Compound & Space group & Case & Method & Remark & Result \\
\hline
orthorhombic MgScTiS$_4$ & No. 74 & neutral vacant Mg site, 28 atoms per supercell, pure elements as reference & DFT-HSE06 & doubtful: it includes the strain energy of another functional's geometry & energy of formation 3.31 eV \\
Ti5WMn4 & P4/mmm & - & DFT-r2SCAN & without LO-TO splitting & highest-frequency Γ mode without LO–TO splitting 329 cm⁻¹ \\
half-Heusler HfRhAs & - & neutral Rh self-interstitial, 24-atom supercell & WC & - & total magnetization of the cell 1.074 μ_B; maximum local spin moment 0.445 μ_B \\
tetragonal Cs$_4$SrCaMg$_2$Bi$_4$ & No. 121 & - & DFT-HSE06 & - & E$_f$ -0.69 eV/atom \\